Simulation summary

Q: What does DLPNO-CCSD(T)/CBS//B3LYP-D4 plus ωB97M-V/SMD solvation give for the aqueous cleavage of the Si-H bond of SiH2(GeH3)-H (a cluster model of SiGe) by HF2⁻ (3 further explicit waters, etchant at 1 mol/L, associative path) (remark: this method missed its lab check)?
A: The maximum Gibbs energy rise from the reactants or any minimum to a later transition state at 25 °C is 81.1 kJ/mol and the log10 of the reaction rate per bond in 1/s from the Eyring equation at 25 °C with 1 M etchant is -1.4.

Task: estimate the ωB97M-V/SMD//B3LYP-D4 result for In–O bond cleavage in the indium silicate cluster model [In(OH)3–OSi(OH)3]⁻ by aqueous HCl (3 additional explicit water molecules, 1 M preassociated etchant, incoming ligand binds to the metal first) (remark: this method missed its lab check; the metal has fewer neighbors than in many solids, so may react far more easily than its film; the metal may hold too few waters; ωB97M-V's barriers on metals are below measured ones; forms with a further bridge, which can be much lower, were left out).
Answer: maximum Gibbs energy rise from the reactants or any minimum to a later transition state at 25 °C 36.0 kJ/mol and base-10 logarithm of the per-bond Eyring rate in s⁻¹ at 25 °C and a pre-associated etchant concentration of 1 mol L⁻¹ 6.5

Q: What does ωB97M-V/C-PCM//B3LYP-D4 give for the Si–N scission reaction between F⁻ and a water-solvated silicon nitride cluster (Si(NH2)F2-NH2) (with 3 extra explicit water molecules and 1 M etchant, via an associative route) (remark: this method missed its lab check; ωB97M-V's Si-N barriers are far below those from measured etch rates)?
A: The maximum Gibbs energy rise from the reactants or any minimum to a later transition state at 25 °C is 52.0 kJ/mol and the log10 of the reaction rate per bond in 1/s from the Eyring equation at 25 °C with 1 M etchant is 3.7.

Task: estimate the r2SCAN-D4/SMD//B3LYP-D4 result for cleavage of the Ti–O bond by the oxygen atom of NH2OH in a Ti(OH)3-OTi(OH)3 cluster representing TiO2 in water (3 additional explicit water molecules, 1 M etchant, alternative to the lowest pathway found, incoming group binds to the metal first) (remark: this method missed its lab check; the metal has fewer neighbors than in many solids, so may react far more easily than its film; the metal may hold too few waters; ωB97M-V's barriers on metals are below measured ones; forms with a further bridge, which can be much lower, were left out).
Answer: maximum Gibbs energy rise from the reactants or any minimum to a later transition state at 25 °C 42.4 kJ/mol

Q: What does LC-ωPBE-D3(BJ)/SMD//B3LYP-D4 give for the acid-hydrolytic rupture of the Si–N linkage of Si(NH2)2(OH)-NH2 (a molecular model of silicon nitride) by H3O⁺ in aqueous media (3 additional explicit water molecules, 1 M etchant, associative pathway, not the lowest path found) (remark: this method missed its lab check; a structure keeps a stray imaginary mode; ωB97M-V's Si-N barriers are far below those from measured etch rates)?
A: The maximum Gibbs energy rise from the reactants or any minimum to a later transition state at 25 °C is 38.7 kJ/mol.

Q: What does ωB97M-V/SMD//B3LYP-D4 give for the breaking of the silicon-silicon bond in SiH2F-SiH3 (a molecular model of silicon) by the F⁻ ion in water (3 additional explicit water molecules, 1 M etchant, associative pathway, not the lowest path found) (remark: this method missed its lab check; rough, as a constrained structure stands in for a saddle)?
A: The maximum Gibbs energy rise from the reactants or any minimum to a later transition state at 25 °C is 64.0 kJ/mol.

Task: estimate the ωB97M-V/SMD//B3LYP-D4 result for the aqueous cleavage of the Si-Si bond of Si(SiH3)2(OH)-SiH3 (a cluster model of silicon) by NH2O⁻ (3 further explicit waters, etchant at 1 mol/L, associative path) (remark: this method missed its lab check).
Answer: maximum Gibbs energy rise from the reactants or any minimum to a later transition state at 25 °C 36.3 kJ/mol and log10 of the reaction rate per bond in 1/s from the Eyring equation at 25 °C with 1 M etchant 6.4

Q: What does DLPNO-CCSD(T)/CBS//B3LYP-D4 plus ωB97M-V/SMD solvation give for the aqueous cleavage of the Si-O bond of Si(OH)3-OCH3 (a cluster model of deposited SiO2) by HF (3 further explicit waters, etchant at 1 mol/L, associative path) (remark: this method missed its lab check)?
A: The maximum Gibbs energy rise from the reactants or any minimum to a later transition state at 25 °C is 72.1 kJ/mol and the log10 of the reaction rate per bond in 1/s from the Eyring equation at 25 °C with 1 M etchant is 0.2.

Task: estimate the ωB97M-V/SMD//B3LYP-D4 result for the aqueous oxidation of the Si-H bond of Si(OH)3-H by peracetic acid (3 further explicit waters, etchant at 1 mol/L, multistep oxidation) (remark: this method missed its lab check; probably too high, as this functional overestimates saddles with a long O-O bond).
Answer: maximum Gibbs energy rise from the reactants or any minimum to a later transition state at 25 °C 103.0 kJ/mol, log10 of the reaction rate per bond in 1/s from the Eyring equation at 25 °C with 1 M etchant -5.3 and log10 of the dilute-limit bimolecular TST rate constant per bond in M⁻¹ s⁻¹ at 25 °C -5.3

Task: estimate the LC-ωPBE-D3(BJ)/SMD//B3LYP-D4 result for the aqueous cleavage of the In-O bond of [In(OH)3-OSi(OH)3]⁻ (a cluster model of a silicate of In) by OH⁻ (3 further explicit waters, etchant at 1 mol/L, hydrolysis) (remark: this method missed its lab check; continuum solvation is poor at so high a charge; the metal has fewer neighbors than in many solids, so may react far more easily than its film; the metal may hold too few waters; ωB97M-V's barriers on metals are below measured ones; forms with a further bridge, which can be much lower, were left out).
Answer: maximum Gibbs energy rise from the reactants or any minimum to a later transition state at 25 °C 33.3 kJ/mol and log10 of the reaction rate per bond in 1/s from the Eyring equation at 25 °C with 1 M etchant 7.0

Task: estimate the DLPNO-CCSD(T)/CBS//B3LYP-D4 plus ωB97M-V/SMD solvation result for the aqueous cleavage of the Si-O bond of Si(OH)F2-OH by water (3 further explicit waters, in pure water, an alternative to the lowest path found, associative path) (remark: this method missed its lab check; the vibrations don't confirm a saddle).
Answer: maximum Gibbs energy rise from the reactants or any minimum to a later transition state at 25 °C 78.6 kJ/mol

Q: What does ωB97M-V/C-PCM//B3LYP-D4 give for HF-induced splitting of GeH(SiH3)F-SiH3 (SiGe model cluster) at its Ge–Si bond under aqueous conditions (plus 3 explicit H2O, etchant conc. 1 M, proceeding directly with no adduct on a path other than the lowest found) (remark: this method missed its lab check; ωB97M-V's barriers for Ge and SiGe are far above those from measured etch rates)?
A: The maximum Gibbs energy rise from the reactants or any minimum to a later transition state at 25 °C is 170.8 kJ/mol.